Calculated properties

[r2SCAN+rVV10//rev-vdW-DF2] reaction Co(Me-amd)2(g) → Co(s) + 2 CH3NC(CH3)NCH2(g) + H2(g), Me-amd: N,N'-dimethylacetamidinate (remark: this method missed its lab check, putting depositions too far uphill): ZPE-uncorrected reaction energy (electronic energies only) = 2.00 eV, Gibbs free energy change at 200 °C for gaseous reactants and products each at 1 bar = 0.43 eV, Gibbs free energy change at 300 °C for gaseous reactants and products each at 1 bar = 0.17 eV, Gibbs free energy change at 400 °C for gaseous reactants and products each at 1 bar = -0.09 eV
[CCSD(T)//PBE0-D3(BJ)] the gas-phase reaction Ti(NMe2)3(OiPr) → Ti(NMe2)3(OH) + propene (remark: not checked against measurements): ΔH_rxn at 298 K = 72.9 kJ mol⁻¹
[r2SCAN+rVV10] one Nb atom on free-standing monolayer 1H-MoS2 with a 21.8° tilt boundary of pentagons and heptagons, with Mo-Mo bonds, at the transition state for passing through: distance from the sheet's mid-plane = 0.40 Å, Nb Bader charge = 1.20 e, Hirshfeld atomic spin moment, Nb = 0.00 μB, total magnetic moment = 1 μB, nearest-neighbour Nb–Mo distance = 2.42 Å, nearest-neighbour Nb–S distance = 2.50 Å
[RPBE on rescaled r2SCAN geometries] Al3Sc [Pm-3m], free-standing 0.71 nm thick (111) film, 3-atomic-layer slab, ordered H adsorption on the top side at a coverage of 3.5 × 10¹⁴ atoms/cm²: DOS at E_F per conductor atom = 0.412 states/(eV atom)
[DFT (PBEsol)] the asymmetric 38.2° tilt grain boundary about [111], (0 1 -1)/(-5 8 -3) in fcc Ir (remark: not checked against measurements): grain boundary energy = 1.99 J m⁻²
[DFT (PBEsol)] wurtzite AlN [P63mc], Zr on Al's site, charge +1: d_Zr–N (3 nearest N) = 2.03 Å, force constant k of the Zr–N stretch (3 nearest N atoms) = 14.8 eV/Å², 4th shortest Zr–N interatomic distance = 2.06 Å, bond-stretching force constant k between Zr and its 4th closest N atom = 11.8 eV/Å²
[hybrid DFT (HSE06)] monoclinic ZrO2, V_O–C_O pair, charge +1, spin 1/2, on the O site with 4 Zr at a mean 2.21 Å and the O site with 3 Zr at a mean 2.09 Å, about C1 symmetry, nucleus: Zr with 6 O at 2.06 to 2.32 Å and 1 C at 2.39 Å, 2.39 Å from the atom with the most spin (remark: this charge is never the stable one; the isotropic part is numerically unsure by about 3 MHz; the isotropic part lacks core polarization): smallest-magnitude principal value of the ⁹¹Zr hyperfine tensor = -12.2 MHz, zirconium-91 principal hyperfine coupling (intermediate in magnitude) = -14.4 MHz, zirconium-91 principal hyperfine coupling (largest in magnitude) = -30.8 MHz
[scalar-relativistic r2SCAN] two-atom system of uncharged Sr and Mo in free space, lowest state found, V(r)/(Z_1Z_2e²/4πε_0r) (remark: not checked against measurements): ratio of the interatomic potential to the unscreened nuclear Coulomb repulsion at 1.4 Å = 0.00214, ratio of the interatomic potential to the unscreened nuclear Coulomb repulsion at 1.5 Å = 0.00147, ratio of the interatomic potential to the unscreened nuclear Coulomb repulsion at 1.6 Å = 0.00100, ratio of the interatomic potential to the unscreened nuclear Coulomb repulsion at 1.8 Å = 0.000455, ratio of the interatomic potential to the unscreened nuclear Coulomb repulsion at 2 Å = 0.000245, ratio of the interatomic potential to the unscreened nuclear Coulomb repulsion at 2.2 Å = 0.000126
[DD-PBE0] Cl occupying the oxygen site in underdense a-InGaZnO4 (ρ = 5.53 g cm⁻³), O site with original O–In bond lengths of 2.14, 2.18, 2.25 and 2.26 Å, E_F at the CBM, referenced to ½Cl2 and ½O2 (remark: a learned potential made the glass; not checked against measurements; one site in one model; the ion has left its site, so it's more like an interstitial near a neutral vacancy): formation energy at charge -1 = 1.28 eV
[transition-state theory on HSE06-D3(BJ)//r2SCAN+rVV10] amorphous Si3N4 film surface with NH2 and NH site densities of 4.3 and 4.3 nm⁻², respectively, reaction Ru(chd)(CO)3 → RuC9H8O3(NH2)* (in which the surface's Si-N bond parts, with what it took from the surface in brackets; Ru(chd)(CO)3 = tricarbonyl(1,3-cyclohexadiene)ruthenium) at a full inhibitor layer of acetylacetone (enol) (bound by Hacac + NH2* → C5H7O2* + NH3; 3.4 per nm²), less one molecule per cell,, in-plane cell area 1.16 nm², pressure of the gas 10 Pa (remark: not checked against measurements; a lower path may exist; its edge-sharing tetrahedra may be unusually reactive; one patch of a glass that a learned potential made; the product can fall back, so it assumes a further step that takes 1 s; the slab has a lower form; with estimated vibrations): lg(r_net / s⁻¹) per site, competing pathways excluded, T = 150 °C = -21.9, lg(r_net / s⁻¹) per site, competing pathways excluded, T = 250 °C = -20.7, lg(r_net / s⁻¹) per site, competing pathways excluded, T = 350 °C = -20.0
[RPBE on r2SCAN+rVV10 geometries] one Hf atom on free-standing pristine hexagonal bilayer SiO2 (remark: the same calculation in r2SCAN+rVV10 missed its lab check; a lower state that displaces an atom of the sheet isn't counted): binding energy at the most stable site, relative to the free atom (positive = bound) = 1.25 eV
[PBE0-D3(BJ)] gaseous CH3F: molecular dipole = 1.78 D, highest occupied molecular orbital energy = -9.87 eV, computed energy gap between the HOMO and LUMO = 9.78 eV, zero-point vibration energy = 103.2 kJ mol⁻¹, standard molar entropy at 298 K = 223 J/(mol K)
[r2SCAN+rVV10//rev-vdW-DF2] the reaction Ni(dmap)* → Ni* + dmap* on Al/Ni-terminated NiAl(110), dmap: 1-dimethylamino-2-propoxide (remark: the same calculation in rev-vdW-DF2 missed its lab check): forward barrier E_a,fwd, referenced to the adsorbed reactant = 0.94 eV
[hybrid DFT (HSE06)] interstitial H near the interface of Al2O3 on GaN(0001), 5.1 Å into the GaN from interface 2, the N face, (000-1), of GaN against Al2O3, bonded to 1 N at charge +1, bonded to 3 Ga at charge -1 (remark: one site in one model; this method missed its lab check): (+1/-1) charge transition level above the VBM of GaN = 2.95 eV, (+1/-1) charge transition level below the CBM of GaN = 0.26 eV, (+1/-1) charge transition level above the VBM of amorphous Al2O3 = 4.44 eV, energy from the +1/-1 transition level up to the amorphous Al2O3 CBM = 1.00 eV
[LDA on r2SCAN+rVV10 geometries] a shorted capacitor of polar (Pca21) Hf0.5Zr0.5O2 (111) between Ru(0001) electrodes, 6 cation planes thick, ordered alloy, hcp Ru strained to fit the film, abrupt single-domain model, polarization counted from cubic fluorite, with 1/2 O added for each outermost cation at its top interface, polarized toward the top interface (remark: not checked against measurements; includes any change in the interface's reconstruction): energy relative to the stoichiometric interface (O2 reference at 0 K, uncorrected) = -3.44 eV per O added
[r2SCAN+rVV10] bare Rh(111) slab, surface Rh atom (bonded to 9 Rh, and to Ru of the adsorbate; level with the adsorbate-free surface's top heavy atom) beside the adsorbed product of the step Ru(dmbd)(CO)3 → Ru(dmbd)(CO)2* + CO* (dmbd = 2,3-dimethylbutadiene), adsorbed at an areal density of 1.01/nm² (remark: the product may have lower forms): Rh-Rh bond length (min) = 2.64 Å, largest bonded Rh–Rh distance = 2.75 Å, substrate–adsorbate bond distance d(Rh–Ru) = 2.61 Å
[r2SCAN-D4//ωB97X-D3(BJ)] gas-phase dissociative electron attachment e⁻ + AlMe2(NMe2) → AlMe(NMe2)⁻ + CH3 (remark: not checked against measurements): thermochemical onset at 0 K = 2.43 eV
[B3LYP-D4/C-PCM] aqueous cleavage of the Ti-N bond of Ti(OOH)(OH)2-NHTi(OH)3 (a cluster model of titanium nitride in peroxide) by HF with H3O⁺, reactants plus 3 explicit H2O, preformed etchant complex conc. 1 M, incoming group attaches to the metal first (remark: this method missed its lab check; rough, as its top isn't a saddle; the metal has fewer neighbors than in many solids, so may react far more easily than its film; the metal may hold too few waters; ωB97M-V's barriers on metals are below measured ones; forms with a further bridge, which can be much lower, were left out): Gibbs energy change at 25 °C on going from the structure at the foot of the ωB97M-V barrier to the one at its top = 12.9 kJ mol⁻¹
[r2SCAN + a Boltzmann size-effect model] CaRh2Ge2 [I4/mmm], (101) top surface, current along [010], single crystal with fully diffuse surfaces (remark: not checked against measurements; its bulk resistivity comes from a calculation that missed its lab check): thin-film resistivity at 295 K and 5 nm thickness = 38.3 μΩ·cm, thin-film resistivity at 295 K and 10 nm thickness = 27.6 μΩ·cm, thin-film resistivity at 295 K and 20 nm thickness = 21.9 μΩ·cm
[DFT (r2SCAN)] Ru [Fm-3m], cleavage on the (100) plane, cleaved between atomic layers spaced 1.89 Å apart (remark: r2SCAN probably overstates the clean faces' magnetism): traction at a rigid opening displacement of 1.4 Å = 26.3 GPa, traction at a rigid opening displacement of 1.9 Å = 14.5 GPa, traction at a rigid opening displacement of 2.6 Å = 5.75 GPa, traction at a rigid opening displacement of 3.6 Å = 1.45 GPa
[ωB97X-D3(BJ)] gaseous GeCl2(OH2), name: aquadichlorogermanium: distance from the germanium centre to a ligand chlorine atom = 2.228 Å, Ge–O separation = 2.276 Å, Cl–Ge–Cl interatomic angle = 99 deg, angle Cl-Ge-O = 85 deg
[DFT (PBEsol)] supported Sn_6 cluster on bare c-TaN(100) with a distorted substrate, energetically preferred 3D or upright adsorption geometry (remark: a soft, vacancy-free slab, unlike the real crystal): shortest intracluster Sn–Sn distance = 2.93 Å, shortest distance to a surface N atom = 2.76 Å, Σq_Bader over the cluster atoms = -0.60 e, cluster-projected net spin moment, Hirshfeld scheme = 0.0 μB, cluster–support adhesion energy, E_adh (gas-phase cluster fixed in the adsorbed geometry as reference, positive for binding) = 6.23 eV
[PBEsol on rescaled r2SCAN geometries] RhSi [P2_13], free-standing 0.45 nm diameter [111] nanowire, 10 atoms per unit cell, composition Rh5Si5 (remark: partly reconstructed from the ideal cut): g(E_F), electronic density of states per atom at the Fermi level = 0.514 states/(eV atom)
[LAK on r2SCAN geometries] In-Ga-Zn oxide (amorphous, 1:2:1 metal atomic ratio), Ga atom (bonded to 4 O; 3.47 Å from the defect) at interstitial H (charge +1; as a hydroxyl; nearest metals Ga at 2.4 Å, Zn at 2.7 Å, In at 2.7 Å, Ga at 2.8 Å and In at 3.0 Å) (remark: such values missed their lab check; a learned potential made the glass): gallium-71 quadrupolar coupling C_Q = 11.0 MHz
[r2SCAN+rVV10] organosilicate glass (SiCOH) with CH2 as a quarter of its bridges (modelled as Si32C16O48H32), reaction Si-C + H2 → Si-H + H-C of one molecule with one Si-C bond, at one 1.88 Å bond picked for a low transition state, with the attacked Si bonded to 1 O and 3 C, and the leaving C to 2 H and 2 Si at angles of 107°, 108° and 117° to the bond (remark: this method missed its lab check on reaction energies; the glass is a bond-switching model): Δ_rG at 25 °C and gas partial pressures of 1 bar each = 0.89 eV, Δ_rG at 400 °C and gas partial pressures of 1 bar each = 1.37 eV, Δ_rG at 900 °C and gas partial pressures of 1 bar each = 2.02 eV
[scalar-relativistic r2SCAN] an isolated pair of neutral Ag and Cs atoms, lowest electronic state found, relative to the separate atoms (remark: not checked against measurements): two-body interaction energy at 0.35 Å separation = 9400.6 eV, two-body interaction energy at 0.4 Å separation = 6548.0 eV, two-body interaction energy at 0.45 Å separation = 4742.2 eV, two-body interaction energy at 0.5 Å separation = 3511.5 eV, two-body interaction energy at 0.6 Å separation = 1980.2 eV, two-body interaction energy at 0.7 Å separation = 1155.4 eV
[r2SCAN+rVV10] PbTiO3(001) thin-film capacitor (polar tetragonal P4mm phase) with Ir-terminated IrAl(001) electrodes at zero bias (short circuit), 17-cation-layer film, TiO2 termination, CsCl-structured IrAl strained to the film lattice, abrupt monodomain model, polarization pointing from the first layer to the last (remark: not checked against measurements; the electrode is strained by up to 8.3%): g(E_F) for cation layer 13 = 0.074 per eV per cation, g(E_F) for cation layer 14 = 0.0030 per eV per cation, g(E_F) for cation layer 15 = 0.30 per eV per cation, g(E_F) for cation layer 16 = 0.043 per eV per cation, g(E_F) for cation layer 17 = 0.13 per eV per cation
[r2SCAN+rVV10] Si(100)-2×1 with both atoms of every dimer capped by a single H, reaction Si-H* + SiMe3(OMe) → Si-SiMe3* + MeOH (ligand exchange on a hydrogen-ended surface), 1.18 nm² supercell: ΔZPE‡ (transition state minus adsorbed state) = 0.04 eV, ZPE(TS) − ZPE(separated reactants) = 0.04 eV, ZPE contribution to the adsorption energy of the precursor state before reaction = 0.00 eV, ΔZPE of reaction (separated reactants → separated products) = 0.08 eV
[DFT (r2SCAN)] amorphous In-Ga-Zn oxide (In:Ga:Zn = 5:1:6), 30 In atoms, defect-free, quenched sample 2 (remark: not checked against measurements; a learned potential made the glass): average initial-state In 1s binding energy shift of the 14 atoms coordinated by 5 O, relative to the average over all In atoms = 0.19 eV, average initial-state In 1s binding energy shift of the 13 atoms coordinated by 6 O, relative to the average over all In atoms = -0.24 eV
[rev-vdW-DF2] W in place of one Al atom 2.8 Å below the Al-terminated RuAl(100) surface: h_W above the clean-surface top atomic plane = -2.88 Å, off-site relaxation distance of tungsten = 0.07 Å, nearest W–Ru separation = 2.55 Å, nearest W–Al separation = 2.92 Å, Bader charge of the tungsten atom = 0.78 e, maximum host-atom displacement Δr_max = 0.06 Å
[r2SCAN-D4//ωB97X-D3(BJ)] the gas-phase dissociative ionization e⁻ + GaF3(C2H4) → GaF3⁺ + C2H4 + 2 e⁻ (remark: not checked against measurements): thermochemical onset at 0 K = 14.24 eV
[ωB97M-V//PBE0-D3(BJ)] gas-phase reaction Ca(iPr-fmd)2 → Ca(iPr-fmd) + iPr-fmd, iPr-fmd: N,N'-diisopropylformamidinato (remark: not checked against measurements): bond dissociation energy at 298 K (as an enthalpy) = 449.8 kJ mol⁻¹, ΔG (298 K, 1 bar) = 389 kJ mol⁻¹, ΔG (500 K, 1 bar) = 344 kJ mol⁻¹, ΔG (700 K, 1 bar) = 300 kJ mol⁻¹